Computed values

a mean-field microkinetic model on r2SCAN+rVV10//rev-vdW-DF2 (worse than guessing on published processes) gives the CpRh(COD)/O3/H2 thermal ALD process for Rh on Rh(211) (doses: 10 Pa for 2 s then 100 Pa for 10 s then 100 Pa for 10 s, with 5 s purges, cod: 1,5-cyclooctadiene) (remark: this model missed its lab check; every site acts as a step edge in the model; the precursor already loosens a ligand as it lands; the model has no sink for the precursor's carbon, so any that stays limits growth; saturation is unsure, as dense layers rebuild the surface; the slab's lower magnetic state isn't used; no growth of Rh; that may be false, as this functional puts deposition too far uphill) a net Rh growth per cycle (100 °C) of 0.00 atoms/nm².